Simulation summary

Within r2SCAN + SOC, valence-band holes in Ba3Se2S [P-3m1] is found to have a Seebeck coefficient at 300 K (doping 1e+18 per cm³) of 545 μV/K, a Seebeck coefficient at 300 K (doping 1e+19 per cm³) of 351 μV/K, a Seebeck coefficient at 300 K (doping 1e+20 per cm³) of 176 μV/K and a Seebeck coefficient at 300 K (doping 1e+21 per cm³) of 86 μV/K.